| compound | system | theory | remark | result |
|---|---|---|---|---|
| amorphous InGaZnO4 of low density (5.24 g/cm³) | Zn atom (bonded to 4 O at 1.90 to 2.13 Å), defect-free, quenched sample 6 | r²SCAN with semicore states | such values missed their lab check; a learned potential made the glass | ⁶⁷Zn NQCC (C_Q) 27.4 MHz |
| amorphous multicomponent oxide with In, Ga and Zn cations in a mole ratio of 2:1:2 | Zn atom (bonded to 4 O; 2.79 Å from the defect) at interstitial H (charge -1; as a hydroxyl; nearest metals In at 2.6 Å, In at 2.6 Å, Zn at 2.7 Å, Zn at 2.8 Å and Zn at 3.0 Å) | HSE06 on r²SCAN geometries | such values missed their lab check; a learned potential made the glass; it may ionize in a larger cell; metals trap two of the electrons, and in HSE06 such forms are almost never as stable as charge +1; includes a lasting rearrangement of the glass | ⁶⁷Zn NQCC (C_Q) 41.7 MHz |
| amorphous In-Ga-Zn oxide (In:Ga:Zn = 1:1:2) | Zn atom (bonded to 4 O; 2.59 Å from the defect) at an O vacancy holding two H (charge +2; as one H on metal and a hydroxyl; the missing O was bonded to 2 In and 2 Zn; nearest metals In at 2.0 Å, Zn at 2.5 Å, In at 2.8 Å, Zn at 3.1 Å and Zn at 3.5 Å) | HSE06 on r²SCAN geometries | such values missed their lab check; a learned potential made the glass | ⁶⁷Zn NQCC (C_Q) -19.7 MHz |
| amorphous ternary oxide containing indium and zinc in a mole ratio of 1 to 3 | Zn atom (bonded to 5 O; 2.73 Å from the defect) at an O vacancy holding two H (charge +2; as one H on metal and a hydroxyl; the missing O was bonded to 1 In and 3 Zn; nearest metals Zn at 1.9 Å, Zn at 1.9 Å, In at 2.4 Å, Zn at 2.5 Å and Zn at 3.0 Å) | r2SCAN | such values missed their lab check; a learned potential made the glass | ⁶⁷Zn NQCC (C_Q) -28.2 MHz; EFG tensor asymmetry 0.72 |
| amorphous In-Ga-Zn oxide (In:Ga:Zn = 1:3:6) | Zn atom (bonded to 4 O; to 3 O without the defect; 3.88 Å from the defect) at an O vacancy holding one H (charge -1; as H on metal; the missing O was bonded to 1 Ga and 2 Zn; nearest metals Ga at 1.5 Å, Zn at 1.7 Å, Zn at 1.8 Å, Zn at 2.7 Å and Ga at 3.3 Å) | HSE06 on r²SCAN geometries | such values missed their lab check; a learned potential made the glass; metals trap two of the electrons, and in HSE06 such forms are almost never as stable as charge +1 | ⁶⁷Zn NQCC (C_Q) 27.9 MHz |
| amorphous multicomponent oxide with In, Ga and Zn cations in a mole ratio of 1:1:4 | Zn atom (bonded to 4 O; 3.88 Å from the defect) at an O vacancy holding one H (charge +1; as H on metal; the missing O was bonded to 1 In and 3 Zn; nearest metals Zn at 1.9 Å, Zn at 1.9 Å, Zn at 1.9 Å, In at 2.4 Å and Zn at 3.4 Å) | HSE06 on r²SCAN geometries | such values missed their lab check; a learned potential made the glass | ⁶⁷Zn NQCC (C_Q) 18.7 MHz |
| amorphous ternary oxide containing indium and zinc in a mole ratio of 1 to 1 | Zn atom (bonded to 4 O; to 5 O without the defect; 2.64 Å from the defect) at an O vacancy holding one H (charge +1; as H on metal; the missing O was bonded to 1 In and 3 Zn; nearest metals Zn at 1.9 Å, In at 1.9 Å, Zn at 2.1 Å, Zn at 2.6 Å and Zn at 3.3 Å) | HSE06 on r²SCAN geometries | such values missed their lab check; a learned potential made the glass | ⁶⁷Zn NQCC (C_Q) 21.4 MHz |